When hexafluoroacetylacetone (enol) adsorbed on chlorinated monoclinic HfO2(-111), with 2.3 terminal Cl and 6.9 bridging Cl per nm² (coverage 0.76 per nm², intact) is calculated with r2SCAN+rVV10, the net Bader charge on the adsorbate is -0.03 e and the vacuum level shift on adsorption is 0.01 eV.